First-principles data

We ran transition-state theory on rev-vdW-DF2//r²SCAN+rVV10 on the reaction O-H* + Y(MeCp)3 → O-Y(MeCp)2* + MeCpH (Y(MeCp)3 = tris(methylcyclopentadienyl)yttrium) at a full inhibitor layer of butanethiol (bound by BuSH + OH* → C4H9S* + H2O; 3.3 per nm²), less one molecule per cell, on amorphous HfO₂ surface with an OH density of 6.7 nm⁻² (10 Pa gas pressure, 1.19 nm² cell) (remark: not checked against measurements; an unconfirmed saddle; one patch of a glass that a learned potential made; with estimated vibrations) and found that its activation energy for reaction out of the adsorbed state from the Arrhenius equation at 250 °C is 0.77 eV, its log10 of the forward rate constant from the adsorbed state (s⁻¹) at 250 °C is 5.7, its log10 of the rate constant of the reverse reaction in s⁻¹ at 250 °C is 7.6 and its log10 of the reactive sticking probability at 250 °C is -2.5.
We ran transition-state theory on r²SCAN+rVV10 on the reaction RuCp2 → C10H9Ru* + H* (by C-H scission; RuCp2 = bis(cyclopentadienyl)ruthenium) at a full inhibitor layer of bis(dimethylamino)dimethylsilane (bound by SiMe2(NMe2)2 → SiC6H17N2* + ½ H2; 1.9 per nm²), less one molecule per cell, on bare Ru(0001) (1.57 nm² cell, gas at 10 Pa) (remark: not checked against measurements; from a constrained structure, not a true saddle; the top may be a constrained point on the way into the layer; with estimated vibrations) and found that its activation energy for reaction out of the adsorbed state from the Arrhenius equation at 250 °C is 0.16 eV, its log10 of the forward rate constant from the adsorbed state (s⁻¹) at 250 °C is 10.9 and its log10 of the rate constant of the reverse reaction in s⁻¹ at 250 °C is 2.4.
We ran transition-state theory on rev-vdW-DF2//r²SCAN+rVV10 on the reaction O-H* + ZnEt2 → O-ZnEt* + C2H6 (ZnEt2 = diethylzinc) at a full inhibitor layer of aniline (bound by aniline + OH* → C6H6N* + H2O; 4.5 per nm²), less one molecule per cell, on amorphous Al2O3 with 7.2 OH per nm² (1.11 nm² cell, gas at 10 Pa) (remark: not checked against measurements; crowded by its periodic images; one patch of a glass that a learned potential made; the slab has a lower form; with estimated vibrations) and found that its activation energy for reaction out of the adsorbed state from the Arrhenius equation at 250 °C is 0.91 eV and its log10 of the forward rate constant from the adsorbed state (s⁻¹) at 250 °C is 2.0.
When the reaction MoCl5 → MoCl4* + Cl* at a full inhibitor layer of pinacolborane (bound by HBpin → BC6H12O2* + ½ H2; 2.7 per nm²), less one molecule per cell, on bare W(110) surface (10 Pa gas pressure, 1.48 nm² cell) is calculated with transition-state theory on rev-vdW-DF2//r²SCAN+rVV10 (remark: not checked against measurements; from a constrained structure, not a true saddle; with estimated vibrations), the activation energy for reaction out of the adsorbed state from the Arrhenius equation at 400 °C is 0.58 eV, the log10 of the forward rate constant from the adsorbed state (s⁻¹) at 400 °C is 8.9 and the log10 of the reactive sticking probability at 400 °C is 0.0.